Computed values

CoCp2 adsorbed on bare cubic TaN(100), distorted, non-dissociative adsorption, θ = 0.65 nm⁻² by rev-vdW-DF2 (remark: partly dissociated, with a bond stretched by over 18%; the thin slab distorts; the surface is metastable, as it has a lower form) => shortest bond from adsorbate Co to surface Ta 2.47 Å